First-principles data

Within ωB97X-D3(BJ), the product complex of the gas-phase protolysis TiH2I2 + H2 → TiH3I + HI (singlet) is found to have a H-I bond distance (bond that forms during the reaction) of 1.62 Å and a MBO of the H–I bond that forms in the reaction of 0.95.